{"formula": "rock-salt BN", "xc": "PET-OMat-S (machine-learned potential)", "remark": "doubtful: it includes the strain energy of another functional's geometry", "energy of formation [eV/atom]": 0.52, "lab value": "BN (phase not stated): formation enthalpy -252 kJ/mol (298 K)"}
{"formula": "VBiS₄", "sg": "P6̄m2", "xc": "GGA-PBEsol", "remark": "doubtful: it includes the strain energy of another functional's geometry", "energy of formation [eV/atom]": -0.28}
{"formula": "Zn₂MgO₃", "sg": "C2", "case": "C2 order with 50% unlike pairs", "xc": "MACE-MPA-0 (machine-learned potential)", "energy of formation [eV/atom]": -1.97}
{"formula": "GeSnSeTe", "sg": "P6̄m2", "xc": "rev-vdW-DF2", "energy of formation [eV/atom]": -0.15}
{"formula": "In₄Sb₃P", "sg": "P4̄3m", "xc": "r2SCAN meta-GGA", "remark": "doubtful: it includes the strain energy of another functional's geometry", "energy of formation [eV/atom]": -0.24}
{"formula": "ZnPbTe₂", "sg": "P6̄m2", "xc": "PBEsol+D3", "remark": "doubtful: it includes the strain energy of another functional's geometry", "energy of formation [eV/atom]": -0.06}
{"formula": "MnInO₃", "sg": "P6₃/mmc", "xc": "GGA-PBE", "energy of formation [eV/atom]": -1.63}
{"formula": "AlLiF₄", "sg": "Cmmm", "xc": "SevenNet-0+D3(BJ) (machine-learned potential)", "energy of formation [eV/atom]": -3.35}
{"formula": "V7WCN5", "sg": "Amm2", "xc": "r2SCAN meta-GGA", "remark": "doubtful: it includes the strain energy of another functional's geometry", "energy of formation [eV/atom]": -0.94}
{"formula": "CdPd₂La₂", "sg": "P4/mbm", "xc": "GGA-PBEsol", "energy of formation [eV/atom]": -0.73}
{"formula": "HfMoSi", "sg": "Pnma", "xc": "GGA-PBEsol", "energy of formation [eV/atom]": -0.75}
{"formula": "CoPtNi", "sg": "P3m1", "xc": "SevenNet-0 (machine-learned potential)", "remark": "not the ground state", "energy of formation [eV/atom]": 0.05}
{"formula": "GaSbSTe₂", "sg": "R3m", "xc": "PBE+D3(BJ)", "energy of formation [eV/atom]": -0.24}
{"formula": "Nb₄ZrN₅", "sg": "I4/mmm", "xc": "r2SCAN meta-GGA", "remark": "doubtful: it includes the strain energy of another functional's geometry", "energy of formation [eV/atom]": -1.33}
{"formula": "Al₄NiCo₂Ir", "sg": "Pmm2", "xc": "SevenNet-l3i5 (machine-learned potential)", "energy of formation [eV/atom]": -0.74}
{"formula": "NbTaC₂", "sg": "P3m1", "xc": "PET-MAD-S 1.6 (machine-learned potential)", "energy of formation [eV/atom]": -0.72}
{"formula": "GaInTl₂Se₄", "sg": "I4̄2m", "xc": "MACE-MPA-0 (machine-learned potential)", "energy of formation [eV/atom]": -0.56}
{"formula": "InSc₆YN₈", "sg": "Pmm2", "xc": "DFT-LDA", "remark": "doubtful: it includes the strain energy of another functional's geometry", "energy of formation [eV/atom]": -2.01}
{"formula": "SnHfPb₂O₆", "sg": "I4/m", "xc": "SevenNet-l3i5 (machine-learned potential)", "energy of formation [eV/atom]": -1.99}
{"formula": "Nb₂Hf₄CN₅", "sg": "P3̄m1", "xc": "r2SCAN meta-GGA", "energy of formation [eV/atom]": -1.58}
{"formula": "TaBa₂ScO₆", "sg": "P4/mmm", "case": "P4/mmm order with 67% unlike pairs", "xc": "PW91", "energy of formation [eV/atom]": -3.44}
{"formula": "BiAlO3", "sg": "P4mm", "xc": "GGA-PBE", "remark": "doubtful: it includes the strain energy of another functional's geometry", "energy of formation [eV/atom]": -1.93}
{"formula": "SnGeSi", "sg": "Cm", "xc": "PET-MAD-S 1.6 (machine-learned potential)", "energy of formation [eV/atom]": 0.08}
{"formula": "Cd₂MnS₃", "sg": "I4̄m2", "xc": "GGA-PBEsol", "energy of formation [eV/atom]": -0.60}
{"formula": "AlNi₃", "sg": "P3̄m1", "xc": "SevenNet-0 (machine-learned potential)", "energy of formation [eV/atom]": -0.19, "lab value": "AlNi3 (L1_2, Pm-3m): formation enthalpy -37.5 kcal/mol"}
{"formula": "Cs2PbSnBr6", "sg": "P4/m", "xc": "GGA-PBEsol", "energy of formation [eV/atom]": -1.39}
{"formula": "SnCuIn₂", "sg": "P3̄m1", "xc": "DFT-LDA", "remark": "doubtful: it includes the strain energy of another functional's geometry", "energy of formation [eV/atom]": 0.16}
{"formula": "Zn5SeTe4", "sg": "Imm2", "xc": "GGA-PBE", "remark": "doubtful: it includes the strain energy of another functional's geometry", "energy of formation [eV/atom]": -0.49}
{"formula": "Ge4SSe2Te", "sg": "Cm", "xc": "rVV10", "energy of formation [eV/atom]": -0.24}
{"formula": "GeSc₂Se₂Te₂", "sg": "Pmm2", "xc": "GGA-PBE", "energy of formation [eV/atom]": -0.97}
{"formula": "HfSc₂SiO₇", "sg": "Cm", "xc": "RPBE", "remark": "doubtful: it includes the strain energy of another functional's geometry", "energy of formation [eV/atom]": -3.08}
{"formula": "CdZn2O3", "sg": "Cm", "xc": "SevenNet-0 (machine-learned potential)", "energy of formation [eV/atom]": -1.29}